DFT results

crystal  symmetry  case  theory  remark  result
PdIn  Pm-3m  single aluminum impurity atom  r²SCAN  it replaces In; with a chemical potential of -0.49 eV for the replaced atom  solution energy relative to the elemental solute -0.97 eV
zinc blende SiGe  -  vacancy-F pair (Va_Si–F_i), ordered alloy structure  r²SCAN  v_Si–F_i(+1) can rearrange into a lower defect; F_i(+1) can rearrange into a lower defect; F_i can rearrange into a lower defect  complex binding energy (Va_Si^{0} + F_i^{+} → (Va_Si-F_i)^{+}, > 0 is attractive) 1.62 eV